{"formula": "the reaction Zn(C2H5)2* → Zn(C2H5)* + C2H5* on Mo(110) precovered with 2.3 acac per nm²", "case": "1.75 nm² cell, acac: acetylacetonate", "xc": "harmonic transition-state theory on r2SCAN+rVV10//rev-vdW-DF2", "remark": "the same calculation in rev-vdW-DF2 missed its lab check on clean surfaces' barriers; the layer has a lower arrangement that the search missed; may be too fast, as any rise to the separated fragments isn't counted", "log10 of the reactive sticking probability at 300 °C, assuming no blocking by the layer": 0.0}
{"formula": "NiCl2(10-14) with one added NiCl2 unit", "case": "reaction Ni* + 2 Cl* + 2 H(Me2amd)(g) → Ni(Me2amd)2(g) + 2 HCl(g) (Me2amd = N,N'-dimethylacetamidinate) at the added Ni atom (originally bonded to 4 Cl), 1.44 nm² cell", "xc": "RPBE//r2SCAN+rVV10", "remark": "r2SCAN+rVV10 missed its lab check on which materials etch; its electronic state is in doubt", "overall reaction energy per atom removed [eV]": 0.74}
{"formula": "InSb (F-43m) with As replacing 3.12% of the Sb atoms (4.5×10²⁰ cm⁻³)", "case": "without spin-orbit coupling, r2SCAN+rVV10 cell size and shape kept as before doping, periodically spaced neutral dopants", "xc": "LAK on r2SCAN geometries", "remark": "not checked against measurements", "folding-corrected conduction band slope dE/dk relative to the undoped band's, at the energy one electron per dopant would fill up to": 0.99, "Bloch spectral weight of the unfolded CB where E_F would lie if each dopant donated one electron [%]": 98, "site-projected CB weight on As (at the filling level for 1 electron/dopant) [%]": 2.2, "percentage contribution of the replaced atom to the undoped conduction band, at the level it would fill to if each dopant gave one electron [%]": 1.5}
{"formula": "Ru(chd)(CO) adsorbed on Al/Ru-terminated RuAl(110)", "case": "chd: 1,3-cyclohexadiene", "xc": "rev-vdW-DF2", "shortest interfacial Ru–Al bond, adsorbate Ru to surface Al [Å]": 2.53, "shortest Ru(adsorbate)–Ru(surface) bond length [Å]": 2.68, "shortest interfacial C–Ru bond, adsorbate C to surface Ru [Å]": 2.04, "shortest interfacial H–Ru bond, adsorbate H to surface Ru [Å]": 2.02, "shortest interfacial C–Al bond, adsorbate C to surface Al [Å]": 2.53, "shortest interfacial O–Ru bond, adsorbate O to surface Ru [Å]": 2.26}
{"formula": "oxygen-vacancy–nitrogen complex near the interface of Al₂O₃-capped Al₀.₂₅Ga₀.₇₅N(0001)", "case": "depth 1.1 Å in a-Al₂O₃ from interface 2 with the N face (000-1) of Al₀.₂₅Ga₀.₇₅N", "xc": "HSE06", "remark": "one site in one model", "total spin magnetic moment (q = +1) [μB]": 0.00, "shortest bond distance from the N atom, to a neighboring N, charge state +1 [Å]": 1.594, "atomic charge of N in the intrinsic atomic orbital basis, charge state +1 [e]": -0.73}
{"formula": "SiO₂ (amorphous, OH coverage 4.1 nm⁻²)", "case": "reaction (O)2Si(OEt)2* + H2O → (O)2Si(OH)(OEt)* + EtOH (co-reactant's ligand exchange; following O-H* + Si(OEt)4 → O-Si(OEt)3* + EtOH and then O-H* + O-Si(OEt)3* → (O)2Si(OEt)2* + EtOH; the grafted Si is bonded to two O of the surface), periodic cell with a 1.45 nm² cross section", "xc": "transition-state theory on HSE06-D3(BJ)//r2SCAN+rVV10 with a CCSD(T) cluster correction", "remark": "r2SCAN+rVV10 missed its lab check on barriers; one patch of a glass that a learned potential made", "base-10 logarithm of the forward reaction rate constant (s⁻¹) from the adsorbed complex at 300 °C": -1.3, "base-10 logarithm of the forward reaction rate constant (s⁻¹) from the adsorbed complex at 400 °C": 0.3}
{"formula": "dissociation of adsorbed Si₃H₈ into SiH₃SiH₂SiH₂* and H* on Ni-terminated δ-Ni₂Si(100) (lattice parameters b < a < c) bearing 13.4 Si atoms per nm²", "case": "simulation cell of 1.05 nm² in the surface plane", "xc": "optB88-vdW//rev-vdW-DF2", "remark": "the same calculation in rev-vdW-DF2 missed its lab check on clean surfaces' barriers; the surface itself rearranges", "intrinsic activation energy of the surface step, from the adsorbed reactant [eV]": 0.71, "reverse barrier referenced to the products adsorbed separately [eV]": 1.93, "transition-state energy referenced to the vapor-phase reactant [eV]": -0.01}
{"formula": "bare C54-TiSi2(001)", "case": "surface Ti atom (bonded to 7 Si, and to O and C of the adsorbate; level with the adsorbate-free surface's top heavy atom) beside intact adsorbed COS, coverage 0.64 per nm²", "xc": "r2SCAN on r2SCAN+rVV10 geometries", "remark": "the thin slab distorts; the surface is metastable, as it has a lower form; partly dissociated, with a bond stretched by over 18%", "ground-state q_Bader(Ti) [e]": 1.42, "Bader charge on Ti in the core-hole state, including the charge of the hole [e]": 1.02}
{"formula": "rhodium silicide RhSi", "sg": "P2₁3", "case": "B20 structure, relaxed shear on (001) along [110]", "xc": "r2SCAN", "lowest Christoffel eigenvalue ρv² over all propagation directions at 20.1% shear strain [GPa]": 16.8}
{"formula": "Li interstitial in a-TeO₂", "case": "E_F − E_VBM = E_g/2", "xc": "HSE06 on r2SCAN geometries", "remark": "not checked against measurements; a learned potential made the glass", "q of the most stable charge state [e]": 1}
{"formula": "reaction of the OH⁻ anion with TaO(OH)₂–OTaO(OH)₂ (model compound for Ta₂O₅) that cleaves the Ta–O linkage in water", "case": "hydrolysis in 1 M etchant with 3 extra explicit solvent waters", "xc": "LC-ωPBE-D3(BJ)/SMD//B3LYP-D4", "remark": "this method missed its lab check; includes the metal's uptake of water; the metal may hold too few waters; forms with a further bridge, which can be much lower, were left out", "Gibbs energy change ΔG for forming the prereaction complex from the separated reactants at 25 °C [kJ/mol]": -137.7, "ΔG(separated reactants → TS) at 25 °C for Ta–O rupture [kJ/mol]": -84.8, "relative free energy of the product complex (PC) at 25 °C, with the sum of the isolated reactants set to zero [kJ/mol]": -90.6}
{"formula": "V2N", "sg": "P-31m", "case": "dissolved Fe, rich limits set by the pure elements or spontaneous vacancies, ignoring other compounds", "xc": "RPBE on r2SCAN geometries", "remark": "not checked against measurements", "V-rich equilibrium activation enthalpy of interstitial diffusion, with its most stable site as the zero of energy [eV]": 3.39, "N-rich equilibrium activation enthalpy of interstitial diffusion, with its most stable site as the zero of energy [eV]": 4.66}
{"formula": "bare Ni(111) surface", "case": "ordered monolayer of the phosphonic acid C12H27O3P (R-PO(OH)2 → RPO3* + H2, R = dodecyl), areal density 3.21 nm⁻², 1-molecule supercell", "xc": "optB88-vdW on rev-vdW-DF2 geometries", "remark": "this kind of calculation missed its lab check; such changes were mostly too negative; noisy by about 0.05 eV", "work function difference (coated minus uncoated) [eV]": -0.85}
{"formula": "aqueous conversion of [Ba(C3H2O4)(OH)(H2O)5]⁻ (distorted capped trigonal prismatic, singlet, ligand bound by 1 carboxyl O) to [Ba(C3H2O4)(OH)(H2O)4]⁻ (capped octahedral, singlet, ligand bound by 2 carboxyl O)", "case": "balanced by liquid water; ligand, in any protonation state: malonate", "xc": "r2SCAN-D4/SMD//B3LYP-D4 with no outer waters", "remark": "not checked against measurements", "ΔG°(25 °C) [kJ/mol]": -6.2}
{"formula": "clean GaN(10-10)", "case": "etch step *GaBr + HBr(g) → *GaBr-Br + H (on 1 N), where Br is shared with Ga (HBr splitting its H-Br bond; once the site has reacted with 1 HBr), periodic slab with a lateral area of 0.99 nm²", "xc": "RPBE//r2SCAN+rVV10", "remark": "not checked against measurements; a barrierless path may exist; the molecule first splits at other atoms; the product isn't quite the equation's; the saddle may be that of another motion", "reverse activation energy from an intermediate [eV]": 2.27}
{"formula": "bare NiSi(010), in the setting Pnma, whose b is the shortest axis", "case": "surface Ni atom (bonded to 4 Si, and to Zr of the adsorbate; 0.1 Å below the adsorbate-free surface's top heavy atom) beside intact adsorbed Zr(NEtMe)4, coverage 0.44 per nm²", "xc": "r2SCAN ΔSCF on r2SCAN+rVV10 geometries", "remark": "its lab check passed, but had no case like this; the thin slab distorts; the surface is metastable, as it has a lower form; partly dissociated, with a bond stretched by over 18%; its calibration, in a metal, may not carry over", "Ni 2p3/2 BE (vs. E_F, one-point calibration to experiment) [eV]": 853.09}
{"formula": "amorphous In-Ga oxide (In:Ga = 2:1)", "case": "O atom (bonded to 3 In; 2.70 Å from the defect) at interstitial H (charge -1; as a hydroxyl; nearest metals In at 2.6 Å, In at 2.8 Å, In at 2.8 Å, In at 2.8 Å and Ga at 2.8 Å)", "xc": "LAK on r2SCAN geometries", "remark": "such values missed their lab check; a learned potential made the glass; metals trap two of the electrons, and in HSE06 such forms are almost never as stable as charge +1; includes a lasting rearrangement of the glass", "¹⁷O quadrupolar coupling constant C_Q [MHz]": 5.12}
{"formula": "magnesium zinc selenide MgZn₇Se₈", "sg": "F-43m", "case": "zinc-site zirconium, ordered alloy, Wyckoff position 4b, coordinated by 4 Se at an average distance of 2.47 Å", "xc": "r2SCAN", "distance between Zr and its nearest neighbor Se in the +2 charge state [Å]": 2.56, "Zr dopant offset from the lattice site at q = +2 [Å]": 0.05, "distance between Zr and its nearest neighbor Se in the +1 charge state [Å]": 2.63, "Zr dopant offset from the lattice site at q = +1 [Å]": 0.03, "distance between Zr and its nearest neighbor Se in the 0 charge state [Å]": 2.68, "Zr dopant offset from the lattice site at q = 0 [Å]": 0.01}
{"formula": "the reaction chd* → cyclo[CH2CHCHCHCHCH]* + H* on Rh(111) precovered with 2.5 Me-amd per nm²", "case": "1.57 nm² cell, Me-amd: N,N'-dimethylacetamidinate, chd: 1,3-cyclohexadiene", "xc": "rev-vdW-DF2", "remark": "this method missed its lab check on clean surfaces' barriers; the clean surface's cell may differ in width; the clean surface's value is doubtful", "coverage-induced shift of the transition-state energy from its clean-surface value, both relative to the gas phase [eV]": 0.72}
{"formula": "gaseous MgCp(OSiMe3)⁺", "case": "doublet, rearranged, cation of: (cyclopentadienyl)(trimethylsiloxo)magnesium", "xc": "ωB97X-D3(BJ)", "Mg–O interatomic distance [Å]": 1.815}
{"formula": "Ta(110) clean surface", "case": "reaction GeH4 → GeH3* + H* (dissociative adsorption), 1.23 nm² slab cell", "xc": "r2SCAN+rVV10", "remark": "this method missed its lab check on barriers; no saddle was found", "activation energy from the start of the reaction path [eV]": 0.00}
{"formula": "bixbyite Y₂O₃", "case": "yttrium-site cobalt, charge -2, spin 1, on the Y site with 6 O at a mean 2.28 Å, about C1 symmetry, nucleus: Co with 3 O at 2.01 to 2.09 Å, part of the defect and with the most spin", "xc": "HSE06", "remark": "transition-metal guests' couplings missed their lab check; the orbital term is left out, and may be large", "isotropic HFC a_iso for cobalt-59 [MHz]": -351, "axial hyperfine interaction constant b for Co-59 (A∥ = a + 2b) [MHz]": -59.4}
{"formula": "dissociation of adsorbed NiI₂ into NiI* and I* on Al-terminated Ni₂Al₃(10-11)", "xc": "rev-vdW-DF2", "Ni-I bond length in the transition state (breaking bond) [Å]": 3.85, "TS imaginary mode frequency with a frozen slab (absolute value) [cm^-1]": 16, "transition-state net Bader charge of the adsorbate [e]": -2.80, "ZPE correction to the forward barrier [eV]": 0.00}
{"formula": "amorphous 1:4:1 indium-gallium-zinc oxide", "case": "O atom (of a hydroxyl; neighbours Ga at 2.08 Å (which has 5 O), Ga at 2.12 Å (5 O), In at 2.28 Å (3 O); H at 0.974 Å; 0.97 Å from the defect) at interstitial H (charge -1; as a hydroxyl; nearest metals Ga at 2.4 Å, Ga at 2.5 Å, In at 2.5 Å, Ga at 3.3 Å and Ga at 3.5 Å)", "xc": "r2SCAN", "remark": "not checked against measurements; a learned potential made the glass; the structure isn't a minimum in HSE06; metals trap two of the electrons, and in HSE06 such forms are almost never as stable as charge +1; includes a lasting rearrangement of the glass; without the cell's charged background, about 0.2 eV higher per unit of positive charge; with the core hole its sign may differ", "initial-state oxygen 1s core-electron binding energy minus its mean value in the film without defects [eV]": 1.06, "O 1s binding energy shift without final-state effects, relative to the same atom in the absence of the defect [eV]": 1.11}
{"formula": "amorphous InGaZnO₄", "case": "In atom (with a share of the trapped electrons; neighbours O at 2.16, 2.18, 2.43 and 2.59 Å; nearest metal Ga at 2.75 Å; 1.73 Å from the defect) at an O vacancy with one H 4.0 Å away (charge -1; as H on metal; the missing O was bonded to 1 In, 1 Ga and 1 Zn; the metals nearest to the vacant site are Ga at 1.4 Å, In at 1.7 Å, Zn at 2.2 Å, Zn at 3.3 Å and In at 3.5 Å)", "xc": "r2SCAN", "remark": "not checked against measurements; a learned potential made the glass; metals trap two of the electrons, and in HSE06 such forms are almost never as stable as charge +1; without the cell's charged background, about 0.2 eV higher per unit of positive charge; with the core hole its sign may differ", "initial-state indium 1s core-electron binding energy minus its mean value in the film without defects [eV]": 0.41, "In 1s binding energy shift without final-state effects, relative to the same atom in the absence of the defect [eV]": 0.26}
{"formula": "shorted ferroelectric capacitor with P4mm KNbO₃(001) meeting the terminal Ru plane of RuAl(001) at both interfaces", "case": "16 cation planes thick, ending in NbO2 below and KO above, CsCl-type RuAl strained to fit the film, abrupt single-domain model, polarized away from the top interface, planes counted from the interface that the polarization points away from", "xc": "r2SCAN+rVV10", "remark": "not checked against measurements; the electrode is strained by up to 5.8%", "average cation Bader charge in cation layer 1 [e]": 0.78, "average cation Bader charge in cation layer 2 [e]": 2.82, "average cation Bader charge in cation layer 3 [e]": 0.83, "average cation Bader charge in cation layer 4 [e]": 2.85, "average cation Bader charge in cation layer 5 [e]": 0.83, "average cation Bader charge in cation layer 6 [e]": 2.86}
{"formula": "monoclinic HfO₂", "case": "rhodium interstitial defect, charge 0, spin 1/2, about C1 symmetry, nucleus: O with 3 Hf at 2.10 to 2.14 Å and 1 Rh at 2.22 Å, 2.22 Å from the atom with the most spin", "xc": "r2SCAN on HSE06 geometries", "remark": "this charge is never the stable one", "net unpaired spin inside the atomic Voronoi polyhedron [electrons]": 0.060}
{"formula": "As-doped InGaZnO₄ (R3m, 11.1% of In sites substituted, 1.4×10²¹ cm⁻³)", "case": "periodically doped crystal, Ga and Zn segregated by layer, neutral dopants in a C_s configuration, cell held at the pristine r2SCAN size and shape, no spin-orbit interaction", "xc": "r2SCAN", "remark": "not checked against measurements; another form is close in energy, and other methods may prefer it; the conduction band edge is ill-defined", "energy shift on doping of the lowest component of the split conduction band minimum [eV]": -1.189, "spectral weight of the lowest level formed by splitting of the conduction band edge E_c [%]": 30, "change in energy on doping of the second-lowest level arising from the conduction band edge splitting [eV]": 0.437, "spectral weight of the second-lowest sublevel of the split CBM [%]": 67}
{"formula": "atomic Al adsorbed on Al/Rh-terminated RhAl(110) precovered with 4.0 Cl per nm²", "case": "simulation cell of 1.01 nm² in the surface plane", "xc": "rev-vdW-DF2", "remark": "the layer rearranges into a higher form than its reference, and a lower one may exist; an adsorbed state may be short-lived", "shortest interfacial Al–Rh bond, adsorbate Al to surface Rh [Å]": 2.38, "shortest Al(adsorbate)–Al(surface) bond length [Å]": 2.83}
{"formula": "oxygen interstitial near the heterointerface of an amorphous HfO₂ film on amorphous InGaZnO₄", "case": "position 0.0 Å into a-HfO₂ from interface 1, 2 O nearest neighbours at charge +2, 1 Ga + 1 Hf + 1 Zn nearest neighbours at charge -2", "xc": "HSE06", "remark": "one site in one model; includes a wider rearrangement of the stack; the defect moves or rebonds away from this site; this method missed its lab check; includes rebonding", "vertical charge transition level above the VBM of amorphous InGaZnO₄ (charge +1 → 0) [eV]": 3.36, "lattice relaxation energy following the vertical +1 → 0 transition [eV]": 2.25, "mass-weighted displacement ΔQ between charge states +1 and 0 [amu^½ Å]": 19.6}
{"formula": "amorphous 2:3:1 indium-gallium-zinc oxide", "case": "In atom (bonded to 5 O at 2.05 to 2.23 Å), sample 3, generated by quenching, no defect introduced", "xc": "HSE06 on r2SCAN geometries", "remark": "such values missed their lab check, which had only other elements; a learned potential made the glass", "¹¹⁵In nuclear quadrupole coupling constant (C_Q) [MHz]": 185}
{"formula": "bare Al(111)", "case": "Ni atom (in C3NiO3; bonded to 3 C, and to 3 Al of the surface) of the adsorbed product of the step Ni(CO)4 → Ni(CO)3* + CO*, coverage 0.91 per nm²", "xc": "r2SCAN+rVV10", "remark": "the product may have lower forms", "Ni–C bond length [Å]": 1.78, "minimum Ni–Al bond distance to the substrate [Å]": 2.61, "maximum Ni–Al bond distance to the substrate [Å]": 2.64, "height above the topmost non-hydrogen atom of the adsorbate-free surface [Å]": 2.1}